DFT (PBEsol) run on hcp cobalt metal [P63/mmc, No. 194], tungsten–vacancy pair, in the lowest form on its migration path finished: local moment on the solute = -0.5 μB, change in the total moment from the defect = -7.2 μB
DFT (PBEsol) run on fcc nickel, tungsten–vacancy pair, in the lowest form on its migration path finished: local moment on the solute = -0.2 μB, change in the total moment from the defect = -5.7 μB
DFT (PBEsol) run on body-centered cubic columbium, iron substitutional finished: local moment on the solute = 0.0 μB, change in the total moment from the defect = 0.0 μB